Computed values

Compound	Symmetry	System	Functional	Remark	Result
Pd5NbMg4(101)	P4/mmm	thickness t = 8.7 Å	hybrid DFT (HSE06)	-	density of states within about 0.2 eV of the Fermi level 0.397 states/eV per atom
Ni2MgSb	Fm-3m	-	MACE-MPA-0 (machine-learned potential)	-	energy of formation -0.24 eV per atom
Ti2TaNbO8	Cm	N substituting for O (site 1 of 8), 1 in 32	N12	doubtful: it includes the strain energy of another functional's geometry	substitution energy 2.48 eV
Au6Ba2Ge3	P31m	neutral Ge_Au (4-fold site), supercell size: 33 atoms, reference: pure elements	TM	doubtful: it includes the strain energy of another functional's geometry	defect formation energy -0.19 eV
V2O3	C2/m	(100) surface, 9.9 Å film	HSEsol	doubtful: it includes the strain energy of another functional's geometry	surface energy 1.20 J/m²
CsTlF2	C2/m	(001) surface, 10.8 Å film	DFT-LDA	-	ionization potential 5.64 eV
Ga6P3As2Sb	Cm	S substituting for As (site 2 of 2), 1 in 6	r2SCAN+D3(BJ)	doubtful	substitution energy 0.20 eV
Ga4SrO7	Pmn21	neutral V_Ga (site 1 of 2), calculated in a cell of 48 atoms	hybrid DFT (HSE06)	-	calculated gap between filled and empty levels 2.711 eV; net spin moment of the cell 1 μB; largest spin moment on one atom 0.793 μB
Cu3Pt12W	P4/mmm	Ni_Pt (site 5 of 5), 8.33% Ni-doped	TM	-	density of states within about 0.4 eV of the Fermi level 0.860 states/eV per atom; spin polarisation near the Fermi level -6.39 %; net spin moment of the cell 1.227 μB; largest spin moment on one atom 0.706 μB
Ag2CuNi4	Cmcm	-	r2SCAN+rVV10	doubtful: it includes the strain energy of another functional's geometry	energy of formation 0.19 eV per atom
NiSn	P63/mmc	(10-10) surface, 13.6 Å film	hybrid DFT (HSE06)	-	calculated band gap 0.00 eV
Ru2LaSrSi2	P4mm	-	DFT (PBEsol)	-	density of states within about 0.4 eV of the Fermi level 0.634 states/eV per atom
Li6AsSb	P-6m2	-	rVV10	-	mean electron mass 0.29 electron masses
GaMn6ZrGe5	P-6m2	Al_Ge (site 4 of 4), site fraction 1/15	DFT (PBEsol)	-	substitution energy 0.19 eV
tetragonal CuSrO2	-	Ir_Sr, site fraction 1/8	DFT (r2SCAN)	-	density of states within about 0.4 eV of the Fermi level 0.158 states/eV per atom
Al2Si2P3Br3	P31m	2D sheet, 4-layer	HSE06+D3	doubtful	electron affinity 4.15 eV
TaCs3O4	I-42m	-	HSE12s	-	calculated smallest direct gap 4.776 eV
PtSn2VS7Te	Cm	-	SevenNet-0 (machine-learned potential)	-	bulk modulus 30 GPa
AlCoPu	P-62m	In_Al, 16.7% In-doped	rVV10	doubtful	density of states within about 0.4 eV of the Fermi level 2.007 states/eV per atom; spin polarisation near the Fermi level 64.36 %; net spin moment of the cell 26.92 μB; largest spin moment on one atom 4.869 μB
VHf2TaC4	R-3m	(11-20) surface, 6.3 Å film	HLE17	-	calculated band gap 0.00 eV
In3MnBa	Pm-3m	-	DFT (r2SCAN)	-	volume 27.9 Å³ per atom
MnMg3N3	P3	neutral Mg_Mn, calculated in a cell of 42 atoms	WC	-	net spin moment of the cell 1 μB; largest spin moment on one atom 1.781 μB
Ti3Nb2HfC6	C2/m	neutral V_C (site 2 of 2), calculated in a cell of 36 atoms	DFT (r2SCAN)	-	density of states within about 0.4 eV of the Fermi level 0.249 states/eV per atom
PtYCa2Sr	P4/mmm	neutral V_Y, supercell size: 30 atoms, reference: pure elements	PET-OMAD-S (machine-learned potential)	-	defect formation energy 1.14 eV